Formula; Space group; Functional; Bulk modulus K [GPa]
tetragonal PdCuAu₆; #139; PET-OMat-S (machine-learned potential); 138